Relaxed structures from a DFT study of randomly placed In atoms on Ru sites in RuAl (Pm-3m); 11.8 per 100 lattice sites, or 24% of the Ru sites

They can include metastable forms, forms that only their symmetry keeps from distorting, and reference structures, such as a clean host or a free molecule. Many lattices were held, and may come from another functional. Learned potentials proposed many of the starting structures, and made any amorphous part.

A periodic cell (106 Al, 25 In and 81 Ru atoms), relaxed in PBEsol with the lattice free:
212
Lattice="0.0183 -12.2143 6.1097 3.1054 -6.1182 -12.2322 15.383 3.0233 3.0399" pbc="T T T"
Ru 3.142 -6.065 -12.114
Al 4.82 -7.538 -10.84
In 3.274 -9.216 -9.363
Ru 6.194 -9.183 -9.265
Ru 9.302 -6.107 -9.337
Ru 12.327 -6.122 -9.214
Ru 3.003 -6.137 -9.094
Ru 6.166 -6.112 -9.13
Al 4.812 -10.901 -7.894
Al 7.953 -7.679 -7.948
Al 4.709 -7.614 -7.858
Al 4.614 -4.595 -7.874
Al 7.875 -4.646 -7.95
Al 16.899 -4.649 -7.864
Al 4.721 -13.849 -7.792
Al 7.773 -10.732 -7.782
Al 10.841 -4.722 -7.78
Al 10.717 -10.467 -7.743
Al 10.744 -7.64 -7.724
Al 13.657 -7.498 -7.673
Al 13.747 -4.713 -7.733
Ru 9.3 -12.3 -6.194
Ru 6.21 -12.14 -6.154
In 6.182 -9.237 -6.208
Ru 9.135 -9.182 -6.214
Ru 12.323 -9.211 -6.218
Ru 9.154 -6.059 -6.161
Ru 12.184 -6.137 -6.155
In 15.349 -3.104 -6.18
Ru 6.179 -15.264 -6.097
In 12.186 -12.263 -6.137
In 15.402 -9.06 -6.052
Ru 3.298 -8.951 -6.104
In 3.106 -6.112 -6.125
In 6.387 -6.123 -6.097
Ru 15.321 -6.123 -6.078
In 9.384 -3.147 -6.085
Ru 12.288 -3.099 -6.055
In 6.075 -3.02 -6.118
Ru 3.106 -15.163 -6.034
In 3.279 -12.183 -5.987
Ru 3.139 -3.277 -5.978
Al 4.768 -16.848 -4.656
Al 10.743 -10.434 -4.666
Al 13.452 -7.664 -4.661
Al 16.982 -4.79 -4.658
Al 13.544 -4.734 -4.651
Al 4.963 -13.711 -4.581
Al 7.586 -13.715 -4.604
Al 7.748 -10.71 -4.596
Al 17.2 -10.692 -4.638
Al 10.7 -7.661 -4.62
Al 17.167 -7.625 -4.564
Al 16.906 -1.344 -4.625
Al 7.633 -16.861 -4.539
Al 13.805 -14 -4.519
Al 10.939 -13.936 -4.486
Al 13.658 -10.531 -4.465
Al 10.941 -1.445 -4.467
Al 13.658 -1.357 -4.545
Al 7.889 -7.75 -4.371
Al 10.861 -4.751 -4.414
Al 4.685 -10.642 -4.266
Al 4.745 -7.836 -4.308
Al 7.793 -4.654 -4.262
Al 4.778 -4.516 -4.326
In 3.14 -15.071 -3.167
Ru 15.449 -9.201 -3.191
Ru 9.267 -15.184 -3.101
Ru 3.112 -12.273 -3.086
Ru 6.246 -12.17 -3.052
Ru 12.325 -12.211 -3.132
In 15.254 -6.415 -3.139
Ru 6.153 -6.156 -3.05
Ru 9.309 -3.08 -3.111
Ru 6.198 -15.265 -2.994
Ru 12.317 -15.305 -2.997
Ru 15.413 -15.229 -3.007
In 9.366 -12.204 -3.042
In 15.377 -12.229 -3.037
Ru 9.257 -9.312 -3.038
Ru 3.097 -9.172 -2.992
Ru 12.264 -9.172 -3.044
Ru 9.272 -6.22 -3.039
Ru 12.329 -6.198 -2.99
In 15.28 -3.113 -2.984
In 3.065 -2.894 -2.958
Ru 6.248 -9.204 -2.946
In 2.998 -6.268 -2.898
Ru 12.417 -3.094 -2.935
Ru 6.214 -3.027 -2.808
Al 10.691 -1.507 -1.717
Al 17.091 -13.832 -1.618
Al 7.617 -13.665 -1.587
Al 10.691 -4.772 -1.606
Al 7.848 -4.738 -1.553
Al 11.015 -13.755 -1.495
Al 13.639 -13.739 -1.509
Al 4.691 -13.462 -1.538
Al 1.54 -10.721 -1.526
Al 7.735 -7.707 -1.47
Al 10.781 -7.696 -1.491
Al 16.918 -4.901 -1.451
Al 8 -1.499 -1.548
Al 13.927 -1.346 -1.542
Al 16.74 -1.346 -1.483
Al 4.658 -10.678 -1.443
Al 7.653 -10.645 -1.375
Al 10.916 -10.608 -1.405
Al 13.729 -10.582 -1.415
Al 16.737 -10.532 -1.449
Al 1.387 -7.818 -1.401
Al 4.795 -7.808 -1.357
Al 13.671 -7.783 -1.359
Al 4.759 -4.772 -1.416
Al 13.758 -4.842 -1.426
Al 1.391 -4.57 -1.391
Al 1.432 -1.336 -1.415
Al 4.537 -1.315 -1.386
Al 16.961 -7.698 -1.315
Ru 9.286 -12.371 -0.099
Ru 15.386 -12.32 -0.093
Ru 3.069 -12.239 -0.071
Ru 3.033 -9.209 -0.057
Ru 9.302 -9.233 -0.056
Ru 3.096 -6.172 -0.126
Ru 15.376 -6.204 -0.065
Ru 9.364 -3.07 -0.053
Ru 15.447 -3.087 -0.085
Ru 3.114 -3.043 -0.144
Ru 9.341 0.042 -0.058
Ru 6.218 0.132 -0.116
Ru 12.315 -12.205 0.002
Ru 15.355 -9.176 -0.018
Ru 9.228 -6.192 -0.017
In 12.273 -3.146 -0.047
In 6.234 -3.011 -0.004
Ru 3.102 0.066 -0.015
Ru 15.396 0.071 0.001
In 12.275 0.189 0.039
Ru 6.229 -12.279 0.121
Ru 6.183 -9.24 0.131
Ru 12.29 -9.173 0.088
Ru 6.202 -6.14 0.117
Ru 12.275 -6.114 0.082
Al 1.681 -4.754 1.331
Al 1.448 -13.599 1.383
Al 4.443 -13.574 1.38
Al 7.892 -10.67 1.395
Al 4.451 -10.634 1.411
Al 4.48 -7.806 1.407
Al 7.849 -7.812 1.385
Al 4.406 -4.612 1.42
Al 1.542 -10.703 1.505
Al 10.82 -10.701 1.509
Al 13.852 -10.679 1.519
Al 1.56 -7.701 1.474
Al 10.77 -7.686 1.529
Al 13.813 -7.668 1.546
Al 10.596 -4.863 1.542
Al 14.025 -4.844 1.509
Al 7.958 -4.608 1.455
Al 10.53 -1.453 1.547
Al 4.524 -1.402 1.53
Al 7.824 -1.414 1.519
Al 14.115 -1.438 1.525
Al 7.885 -13.708 1.609
Al 16.812 -10.612 1.561
Al 7.826 1.466 1.56
Al 13.963 1.675 1.63
Al 10.67 1.628 1.665
Ru 6.16 -3.123 2.796
In 6.195 -6.226 2.926
Ru 3.062 -12.255 3.019
In 6.175 -12.169 3.036
Ru 9.312 -12.199 2.977
Ru 15.425 -12.234 2.988
Ru 3.048 -9.197 3.012
Ru 9.233 -9.209 2.97
Ru 12.347 -9.185 3.035
Ru 15.405 -9.157 2.967
Ru 3.154 -6.165 2.974
Ru 9.244 -3.069 2.994
In 12.31 -3.105 2.952
Ru 15.33 -3.105 2.992
Ru 12.308 -0.089 2.968
Ru 6.12 -9.288 3.123
Ru 9.113 -6.178 3.128
Ru 15.386 -6.235 3.059
Ru 15.436 0.031 3.086
Ru 12.369 -12.171 3.194
Ru 12.283 -6.032 3.152
Al 10.739 -10.557 4.432
Al 7.792 -7.883 4.424
Al 10.786 -7.824 4.359
Al 10.567 -4.605 4.424
Al 13.899 -1.463 4.417
Al 4.346 -10.654 4.52
Al 7.977 -10.707 4.535
Al 13.986 -10.553 4.461
Al 13.972 -7.804 4.466
Al 4.394 -7.672 4.548
Al 14.129 -4.712 4.478
Al 1.52 -10.656 4.584
In 12.379 -6.231 6.002
Ru 15.362 -3.024 5.998
In 6.124 -9.199 6.081
Ru 9.268 -9.162 6.101
Ru 15.432 -9.194 6.092
Ru 12.326 -9.142 6.136
Ru 15.352 -6.153 6.126
Al 14.072 -7.808 7.644

A periodic cell (106 Al, 25 In and 81 Ru atoms), relaxed in PBEsol with the lattice free:
212
Lattice="-3.0696 6.0953 -12.2484 3.082 -12.2137 -6.139 -15.3681 -3.0457 0.0059" pbc="T T T"
Al -13.924 -7.675 -17.081
Al -10.501 -7.631 -17.047
Al -7.822 -7.819 -16.863
Al -1.717 -4.704 -16.945
Al -4.516 -4.424 -16.854
In -12.213 -9.289 -15.344
Ru -9.32 -9.149 -15.339
Ru -3.262 -6.271 -15.35
In -15.509 -6.162 -15.337
In -12.03 -6.155 -15.298
Ru -9.16 -6.031 -15.322
Ru 0.027 -5.947 -15.329
Ru -6.206 -3.171 -15.294
In -6.157 -6.114 -15.229
Ru -15.335 -3.246 -15.159
Ru -3.052 -3.156 -15.24
In -12.242 -3.011 -15.216
In -9.084 -3.12 -15.119
Al -1.818 -4.888 -13.817
Al -1.834 -1.527 -13.762
Al -17.069 -1.335 -13.815
Al -13.871 -1.25 -13.778
Al -13.946 -10.792 -13.684
Al -7.744 -7.786 -13.689
Al -1.421 -7.568 -13.665
Al -4.649 -1.567 -13.727
Al -10.862 1.402 -13.677
Al -4.516 1.398 -13.656
Al -13.78 -7.866 -13.623
Al -10.499 -7.699 -13.585
Al -13.761 -4.631 -13.636
Al -4.55 -4.506 -13.604
Al -7.518 -1.42 -13.632
Al -10.672 -1.349 -13.605
Al -7.616 1.392 -13.64
Al -4.647 -7.752 -13.538
Al -10.573 -4.688 -13.446
Al -7.6 -4.591 -13.434
Ru -12.201 -9.284 -12.34
Ru -6.159 -9.301 -12.267
Ru -3.033 -9.321 -12.335
Ru -3.147 -6.266 -12.257
Ru -12.253 -6.224 -12.34
Ru -6.16 -6.209 -12.273
Ru -0.01 -6.088 -12.255
Ru -12.255 -3.085 -12.299
Ru -15.453 0.034 -12.282
Ru -9.168 0.055 -12.268
Ru -12.303 2.965 -12.264
Ru -6.11 3.04 -12.298
Ru -9.194 3.073 -12.346
Ru -3.147 3.089 -12.275
Ru -9.171 -9.244 -12.249
Ru 0 -9.194 -12.238
In -15.522 -6.322 -12.191
Ru -9.108 -6.182 -12.2
Ru -9.174 -2.999 -12.244
Ru -6.09 -3.035 -12.201
In -15.413 -2.892 -12.237
Ru -12.301 -0.055 -12.237
Ru -3.012 0.019 -12.235
Ru -6.095 0.052 -12.21
Ru -2.977 -3.108 -12.105
Ru -15.363 3.015 -12.101
Al -13.928 -10.644 -10.877
Al -13.572 -4.7 -10.868
Al -7.643 4.445 -10.912
Al -10.591 -10.708 -10.803
Al -1.55 -7.728 -10.761
Al -1.728 -5 -10.779
Al -4.746 -4.766 -10.831
Al -10.596 -4.728 -10.802
Al -4.684 -1.381 -10.787
Al -10.567 -1.343 -10.838
Al -13.7 1.438 -10.823
Al -17.093 1.499 -10.826
Al -7.738 1.486 -10.805
Al -4.502 1.476 -10.814
Al -4.554 4.736 -10.844
Al -7.831 -10.588 -10.698
Al -4.511 -10.457 -10.664
Al -13.508 -7.924 -10.749
Al -10.678 -7.72 -10.747
Al -7.645 -7.686 -10.722
Al -4.655 -7.679 -10.704
Al -7.634 -4.573 -10.699
Al -7.627 -1.454 -10.734
Al -1.734 -1.319 -10.669
Al -13.961 -1.177 -10.717
Al -10.738 1.531 -10.73
Al -1.421 -10.621 -10.627
Al -1.694 1.734 -10.61
In -12.311 -2.862 -9.486
In -15.29 -6.118 -9.354
Ru 0.008 -6.124 -9.275
Ru -15.338 -3.002 -9.334
Ru -9.231 -3.021 -9.296
Ru -9.208 3.193 -9.256
Ru -12.244 -9.422 -9.163
Ru -9.195 -9.211 -9.183
Ru -6.169 -9.249 -9.245
Ru 0.112 -9.179 -9.247
Ru -3.039 -9.138 -9.207
Ru -9.181 -6.133 -9.187
Ru -6.164 -6.111 -9.206
In -3.174 -3.163 -9.236
Ru -6.054 -2.988 -9.247
Ru -12.292 -0.022 -9.18
Ru -9.187 0.07 -9.192
Ru -3.097 0.065 -9.171
Ru -15.434 0.154 -9.185
In -6.042 3.084 -9.193
Ru -3.18 3.19 -9.199
In -12.348 -12.197 -9.134
Ru -9.079 -12.249 -9.104
Ru -12.327 -6.169 -9.116
Ru -3.121 -6.127 -9.082
Ru -6.13 0.152 -9.09
In -6.073 -12.13 -9.031
Al -10.687 -7.767 -7.981
Al -10.627 -4.539 -7.98
Al -13.784 -7.866 -7.92
Al -13.893 -4.395 -7.863
Al -7.684 -1.653 -7.896
Al -10.658 -1.46 -7.89
Al -1.437 -10.537 -7.798
Al -7.587 -7.718 -7.835
Al -4.757 -7.673 -7.807
Al -1.423 -7.738 -7.83
Al -1.425 -4.758 -7.756
Al -7.609 -4.445 -7.825
Al -10.86 1.649 -7.843
Al -7.851 1.654 -7.802
Al -4.558 -10.342 -7.658
Al 1.274 -7.646 -7.665
Al -4.893 -4.584 -7.66
Al -4.599 -1.495 -7.697
Al -14.031 -1.313 -7.687
Al -1.51 1.602 -7.677
Al -10.45 -10.733 -7.62
Al -1.56 -1.225 -7.648
Al -4.336 1.554 -7.639
Al -10.608 -13.796 -7.541
Al 1.362 -10.743 -7.544
Al -7.759 -10.533 -7.527
Al -13.66 1.36 -7.503
In -3.088 -12.197 -6.341
Ru -3.057 -3.164 -6.292
Ru -12.297 -12.081 -6.188
Ru -5.99 -12.148 -6.192
Ru 3.036 -12.111 -6.164
In -12.293 -9.24 -6.155
Ru -6.157 -9.048 -6.151
In -3.034 -6.167 -6.193
In -12.378 -6.071 -6.173
In -9.224 -6.141 -6.213
Ru -6.253 -6.068 -6.165
Ru -9.35 -3.139 -6.155
In -9.362 0.051 -6.19
In -6.144 0.054 -6.153
Ru -0.162 -12.179 -6.137
Ru -0.032 -9.105 -6.128
Ru -3.056 -9.001 -6.127
Ru 0.124 -5.965 -6.129
Ru -15.187 -3.082 -6.135
In -12.25 -3.013 -6.105
Ru -6.162 -2.95 -6.106
Ru -12.172 -0.165 -6.075
Ru -3.067 -0.024 -6.131
Ru -9.164 -12.21 -5.996
Ru -9.269 -9.004 -5.998
In -0.096 -3.02 -6.038
Ru -15.346 -0.013 -6.007
Al -7.497 -10.682 -4.836
Al -4.621 -10.522 -4.768
Al -10.7 -10.725 -4.686
Al -4.747 -4.648 -4.725
Al -7.828 -1.674 -4.674
Al -4.442 -1.497 -4.708
Al -1.606 1.465 -4.733
Al 1.274 -7.653 -4.586
Al -4.629 -7.599 -4.556
Al -7.493 -7.536 -4.603
Al -7.707 -4.564 -4.618
Al -1.397 -4.796 -4.481
Al -13.761 -1.469 -4.5
Al -1.477 -1.202 -4.545
Al -1.505 -7.765 -4.399
Al -10.862 -7.646 -4.359
Al -10.796 -1.615 -4.358
Al -10.676 -4.521 -4.268
Al -13.908 -7.75 -4.246
Al -13.978 -4.4 -4.224
Ru -12.357 -6.095 -3.163
Ru -9.165 -6.179 -3.091
Ru -3.111 -6.053 -3.118
Ru -6.138 -6.034 -3.066
In -2.891 -3.116 -3.109
Ru -0.136 -2.995 -3.083
Ru -6.189 -0.074 -3.135
Ru -3.111 -0.031 -3.059
Ru -0.04 -6.162 -3.002
Ru -12.305 -3.058 -2.962
Ru -9.186 -3.05 -3.043
In -6.199 -3.026 -2.997
Ru -15.406 -2.83 -2.996
Al -10.795 -4.576 -1.476
Al -13.898 -4.509 -1.463
Al -4.432 -1.516 -1.516
Al -10.848 -1.654 -1.379
Al -7.854 -1.715 -1.381
Al -1.473 -1.369 -1.433

A periodic cell (106 Al, 25 In and 81 Ru atoms), relaxed in PBEsol with the lattice free:
212
Lattice="-0.004 -6.0753 12.2281 -9.2511 9.1488 6.1349 -12.3108 -9.1289 -3.061" pbc="T T T"
Al -10.562 -7.783 -1.542
Al -13.804 -7.758 -1.406
Ru -15.294 -5.998 -0.105
In -12.244 -5.983 0.025
Ru -9.227 -2.9 0.041
Ru -6.152 -2.871 -0.008
Ru -12.309 -9.101 0.112
Ru -9.277 -6.006 0.06
Al -10.566 -7.739 1.36
Al -14.044 -7.629 1.363
Al -7.589 -4.438 1.372
Al -16.814 -4.381 1.463
Al -10.673 -4.309 1.504
Al -13.753 -1.596 1.46
Al -14.078 -4.318 1.571
Al -4.771 -4.519 1.658
Al -4.635 -1.778 1.744
Al -10.938 -1.623 1.681
Al -1.366 -1.599 1.658
Al -7.71 -1.702 1.762
Al -4.714 1.671 1.823
Ru -9.229 0.032 2.925
Ru -15.436 -6.149 3.048
In -9.063 -6.093 3.018
Ru -3.068 -3.129 3.041
In -15.488 0.004 3.031
Ru -3.105 -0.047 2.951
In -12.234 -9.202 3.062
Ru -9.298 -9.028 3.052
Ru -6.223 -6.111 3.061
In -12.461 -5.982 3.141
Ru -9.269 -3.14 3.104
Ru -6.213 -3.111 3.124
Ru -18.388 -3.046 3.095
Ru -15.423 -2.881 3.096
Ru -18.38 -0.014 3.078
Ru -6.153 -0.017 3.127
Ru -12.361 0.066 3.092
In -9.25 3.177 3.08
Ru -12.363 -3.108 3.194
Ru -6.227 3.113 3.239
Al -4.599 -1.745 4.415
Al -1.536 -1.68 4.422
Al -4.516 1.617 4.382
Al -7.817 -1.656 4.506
Al -10.68 -1.447 4.453
Al -7.771 1.419 4.493
Al -4.618 -4.619 4.595
Al -14.173 -4.505 4.647
Al -19.993 -1.468 4.625
Al -13.882 -1.505 4.61
Al -10.726 1.301 4.643
Al -14.13 4.72 4.606
Al -7.724 4.874 4.638
Al -10.649 -10.755 4.671
Al -7.569 -7.694 4.692
Al -10.634 -4.516 4.691
Al -7.55 -4.502 4.72
Al -16.867 -4.432 4.73
Al -17.02 -1.588 4.731
Al -13.988 1.478 4.742
Al -17.033 1.681 4.716
Al -10.707 4.818 4.709
Al -13.79 -10.86 4.782
Al -10.672 -7.625 4.813
Al -13.987 -7.493 4.888
Ru -12.313 -9.149 5.969
Ru -9.224 3.076 6.017
Ru -15.449 -9.142 6.059
Ru -9.217 -9.13 6.066
Ru -9.201 -6.061 6.091
Ru -12.334 -6.015 6.051
Ru -18.474 -3.019 6.114
Ru -9.273 -3.003 6.144
Ru -3.069 -2.869 6.14
In -6.12 -0.136 6.068
Ru -18.424 -0.008 6.112
Ru -15.399 -0.019 6.096
Ru -9.134 0.004 6.065
Ru -15.396 3.118 6.097
In -6.139 3.181 6.12
Ru -9.219 6.199 6.145
Ru -12.272 -12.267 6.209
Ru -6.138 -6.09 6.187
Ru -15.404 -3.008 6.202
In -12.29 -3.004 6.162
Ru -6.119 -2.972 6.157
Ru -12.359 -0.001 6.157
In -3.103 -0.033 6.237
Ru -12.357 6.083 6.159
Ru -15.444 -6.032 6.274
In -12.341 3.114 6.26
Al -7.707 -4.518 7.413
Al -10.652 -10.522 7.511
Al -13.861 -10.446 7.478
Al -17.092 -7.675 7.528
Al -7.803 -7.712 7.489
Al -4.521 -4.471 7.508
Al -10.611 -1.349 7.489
Al -16.848 1.411 7.55
Al -10.594 1.434 7.506
Al -13.719 -7.706 7.566
Al -10.773 -7.633 7.605
Al -10.741 -4.84 7.635
Al -17.072 -4.451 7.591
Al -19.866 -1.578 7.575
Al -7.72 -1.572 7.636
Al -10.738 4.825 7.634
Al -7.686 4.865 7.63
Al -7.801 -10.546 7.743
Al -13.853 -4.544 7.687
Al -1.732 -4.412 7.682
Al -19.831 -4.348 7.688
Al -16.965 -1.489 7.691
Al -14.155 -1.529 7.718
Al -7.787 1.429 7.684
Al -14.145 1.548 7.684
Al -4.645 -1.74 7.874
Al -4.595 1.676 7.914
In -6.203 -6.115 9.027
Ru -6.198 -0.025 9.011
Ru -12.37 -15.099 9.128
In -12.183 -12.125 9.106
Ru -12.323 -9.242 9.111
Ru -9.262 -9.054 9.12
Ru -6.186 -9.079 9.087
Ru -15.433 -9.027 9.134
Ru -18.589 -6.085 9.135
Ru -12.313 -6.11 9.122
Ru -12.264 -2.931 9.081
In -12.344 0.016 9.109
Ru -12.199 2.952 9.109
Ru -6.317 3.06 9.106
Ru -9.233 -12.129 9.207
In -15.444 -6.131 9.17
Ru -3.207 -6.126 9.227
Ru -21.544 -3.057 9.221
In -9.32 -3.069 9.15
Ru -6.284 -3.092 9.197
Ru -18.426 -2.964 9.197
Ru -9.245 -0.056 9.199
Ru -15.422 -0.008 9.231
In -9.247 3.17 9.159
Ru -9.209 6.047 9.249
Ru -9.112 -5.98 9.314
Ru -15.39 -3.151 9.294
Ru -3.083 -3.041 9.322
Al -4.539 -7.883 10.545
Al -10.9 -7.71 10.549
Al -7.765 -7.836 10.593
Al -1.606 -4.587 10.573
Al -4.675 -4.429 10.555
Al -17.054 -1.384 10.617
Al -4.772 -1.39 10.59
Al -7.539 1.351 10.646
Al -7.704 -10.608 10.674
Al -10.527 -10.441 10.698
Al -13.957 -10.311 10.736
Al -13.733 -7.671 10.736
Al -17.209 -4.585 10.67
Al -10.981 -4.566 10.683
Al -13.629 -4.536 10.654
Al -19.851 -4.332 10.734
Al -13.889 -1.539 10.683
Al -17.084 -7.668 10.764
Al -7.7 -4.377 10.843
Al -7.632 -1.468 10.819
Al -10.873 1.483 10.808
Al -13.972 1.647 10.782
Al -10.984 4.739 10.782
Al -10.716 -1.519 10.926
Ru -15.431 -5.991 12.058
Ru -12.371 -0.011 12.132
Ru -12.289 -9.194 12.247
Ru -15.417 -8.979 12.218
In -9.307 -6.155 12.228
In -3.063 -6.24 12.246
Ru -18.537 -6.085 12.208
Ru -12.286 -6.144 12.187
In -15.492 -3.054 12.233
Ru -15.409 -0.073 12.216
Ru -6.109 -0.009 12.199
Ru -9.216 0.131 12.194
Ru -6.1 -3.11 12.284
Ru -18.41 -2.985 12.289
Ru -12.301 -3.01 12.255
In -3.199 -2.858 12.28
Ru -12.274 3.081 12.268
In -9.219 3.099 12.289
In -6.065 -6.149 12.36
Ru -9.228 -3.072 12.446
Al -17.058 -7.637 13.63
Al -13.774 -4.734 13.551
Al -10.772 -1.299 13.598
Al -13.796 1.431 13.618
Al -10.941 -4.633 13.701
Al -7.593 -1.408 13.656
Al -13.92 -1.318 13.717
Al -7.518 1.363 13.741
Al -19.757 -4.55 13.806
Al -17.153 -4.553 13.768
Al -11.015 1.402 13.786
Al -7.545 -4.453 13.919
Al -4.739 -1.347 13.911
Ru -15.353 -3.132 15.188
In -12.482 -2.991 15.249
Ru -9.259 0.09 15.231
Ru -12.331 -0.132 15.295
Ru -6.219 0.004 15.33
In -9.135 3.023 15.352
Al -10.807 1.354 16.778
Al -7.55 1.504 16.991
